Simulation summary

crystal, theory, remark, result
a-FeCoP (atomic ratio Fe:Co:P = 72:17:11), DFT-r2SCAN, a learned potential made the glass, density 7.521 g/cc; average coordination number Z 12.5; mean bond length 2.568 Å; formation energy per atom (E_form) -0.0286 eV/atom
"non-crystalline Hf–Si–Ta–O (16.8 at.% Hf, 9 at.% Si, 6.5 at.% Ta and 67.7 at.% O)", r²SCAN with HSE06's shift, a learned potential made the glass, calculated optical band gap Eg from the Tauc plot 5.29 eV; real part of the refractive index at 633 nm 1.906
"non-crystalline Hf–Al–Si–O–N (25.8 at.% Hf, 7.9 at.% Al, 6 at.% Si, 30.2 at.% O and 30.2 at.% N)", r²SCAN+rVV10, a learned potential made the glass, density 8.026 g/cc; E 159 GPa; mean number of nearest neighbours around a cation 5.33; mean bond length 2.040 Å; formation energy per atom (E_form) -2.49 eV/atom
non-crystalline InAsS (atomic ratio In:As:S = 7:23:70), r²SCAN with HSE06's shift, a learned potential made the glass, real part of the refractive index at 1550 nm 2.331
"non-crystalline Si–Mg–Al–Sr–O–N (24.4 at.% Si, 7.1 at.% Mg, 4.7 at.% Al, 3.1 at.% Sr, 49.7 at.% O and 10.9 at.% N)", r²SCAN+rVV10, a learned potential made the glass, density 2.850 g/cc; E 99.8 GPa; mean number of nearest neighbours around a cation 4.34; mean bond length 1.860 Å; formation energy per atom (E_form) -2.67 eV/atom
amorphous Co82B12Ta6, DFT-r2SCAN, a learned potential made the glass, density 9.433 g/cc; average coordination number Z 12.2; mean bond length 2.465 Å; formation energy per atom (E_form) 0.0518 eV/atom
"non-crystalline In–Zn–Mg–O (24.6 at.% In, 15.8 at.% Zn, 3.5 at.% Mg and 56.1 at.% O)", r²SCAN with HSE06's shift, a learned potential made the glass, real part of the refractive index at 633 nm 2.126
amorphous Si74Ta26 oxynitride with 31% N, DFT-r2SCAN, a learned potential made the glass, formation energy per atom (ΔEf) -2.243 eV/atom